Within hybrid DFT (HSE06), the Ca-Zn-Al compound Ca2Zn5Al2 [P4/mmm] (remark: doubtful) is found to have a near-Fermi-level density of states (DOS, window half-width ≈ 0.2 eV) of 0.301 states/eV per atom.